crystal & space group & system & method & remark & result \\
\hline
hexagonal Sc4ZnC2Bi & P-6m2, hexagonal & Lu substituting for Sc (site 2 of 2), sublattice concentration 1/16 & hybrid DFT (HSE06) & - & density of states within about 0.4 eV of the Fermi level 0.406 states/eV per atom \\
V3Co & Pm-3n & - & DFT (r2SCAN) & - & density of states within about 0.4 eV of the Fermi level 0.934 states/eV per atom \\
tetragonal LaMn2GeSi & I4mm, tetragonal & Cr substituting for Mn, sublattice concentration 1/10 & hybrid DFT (HSE06) & - & density of states within about 0.4 eV of the Fermi level 0.264 states/eV per atom; spin polarisation near the Fermi level -23.98 %; net spin moment of the cell 41.57 μB; largest spin moment on one atom 4.260 μB \\
hexagonal CaMg6Zn6 & P6/mmm, hexagonal & Pb substituting for Mg (15-fold site), sublattice concentration 1/18 & BEEF-vdW & - & density of states within about 0.4 eV of the Fermi level 0.354 states/eV per atom \\
tetragonal Ba2Ag4Sn3Bi & P-4m2, tetragonal & - & DFT (r2SCAN) & - & density of states within about 0.4 eV of the Fermi level 0.438 states/eV per atom \\
trigonal KLiHgF6 & P312, trigonal & neutral interstitial He atom, 27-atom supercell & DFT (r2SCAN) & doubtful: the average over energy may be far from the value at the Fermi level itself, and can even change the other way & density of states within about 0.4 eV of the Fermi level 0.589 states/eV per atom \\
orthorhombic ordered W0.5Mo0.5GeSi & Amm2, orthorhombic & neutral Ge-on-Si antisite (next to 3 Ge, 3 Mo, 2 Si and 2 W), 36-atom supercell & DFT (PBEsol) & - & density of states within about 0.4 eV of the Fermi level 0.193 states/eV per atom \\
trigonal NbMoSe3Te & P-3m1, trigonal & As substituting for Se (site 3 of 3), sublattice concentration 1/18 & r²SCAN+rVV10 & - & density of states within about 0.4 eV of the Fermi level 0.532 states/eV per atom \\
orthorhombic Ca2NbNi3As4 & C222, orthorhombic & - & DFT (PBEsol) & - & density of states within about 0.4 eV of the Fermi level 0.491 states/eV per atom \\
Y7Rh3 & P63mc & Zr substituting for Y (site 1 of 3), 1 in 28 & DFT (r2SCAN) & - & density of states within about 0.4 eV of the Fermi level 1.057 states/eV per atom \\
cubic Sc3ZnO & Pm-3m, cubic & - & optPBE-vdW & - & density of states within about 0.4 eV of the Fermi level 0.523 states/eV per atom \\
A15 Nb3Si & Pm-3n & Li substituting for Nb, 1 in 24 & hybrid DFT (HSE06) & - & density of states within about 0.4 eV of the Fermi level 0.706 states/eV per atom \\
HfZrV4 & F-43m & - & AM05 & - & density of states within about 0.4 eV of the Fermi level 2.009 states/eV per atom \\
rhombohedral HfTa2NbC4 & R3m, rhombohedral & - & r²SCAN-L & - & density of states within about 0.4 eV of the Fermi level 0.306 states/eV per atom \\
Ba2InGa7 & P-4m2 & neutral Ga vacancy (site 2 of 5), 30-atom cell & AM05 & - & density of states within about 0.4 eV of the Fermi level 0.298 states/eV per atom \\
orthorhombic ordered LaP0.25Sb0.25As0.5 & Cmmm, orthorhombic & - & DFT-LDA & - & density of states within about 0.4 eV of the Fermi level 0.193 states/eV per atom \\
cubic Ra2SrPtO6 & Fm-3m, cubic & Y substituting for Ra, sublattice concentration 1/8 & DFT (PBEsol) & - & density of states within about 0.4 eV of the Fermi level 0.613 states/eV per atom \\
orthorhombic Ca2IrO4 & Cmmm, orthorhombic & - & DFT-LDA & - & density of states within about 0.4 eV of the Fermi level 0.426 states/eV per atom \\
PrRu4P12 & Im-3 & - & DFT (PBEsol) & - & density of states within about 0.4 eV of the Fermi level 0.541 states/eV per atom; spin polarisation near the Fermi level 64.83 %; largest spin moment on one atom 1.796 μB \\
orthorhombic Pd2Ge3 & Pnma, orthorhombic & Co substituting for Pd (6-fold site), with 12.5% cobalt & HISS & - & density of states within about 0.4 eV of the Fermi level 0.212 states/eV per atom \\
hexagonal V3GaC2 & P6_3/mmc, hexagonal & - & OFR2 & - & density of states within about 0.4 eV of the Fermi level 0.553 states/eV per atom \\
tetragonal BaAgAlGe2 & I-4m2, tetragonal & - & MGGAC & - & density of states within about 0.4 eV of the Fermi level 0.240 states/eV per atom \\
MgAuBiTe3 & P21/m & Cd substituting for Mg, 1 in 4 & DFT-LDA & - & density of states within about 0.4 eV of the Fermi level 0.236 states/eV per atom \\
Zr3TaN4 & R-3m & neutral Zr-on-Ta antisite, 32-atom cell & r²SCAN+SOC & - & density of states within about 0.4 eV of the Fermi level 0.330 states/eV per atom \\